Calculated properties

crystal  symmetry  theory  volume [Å³ per atom]
Zn2Hg2BeSe5  I-4m2, tetragonal  rVV10  25.0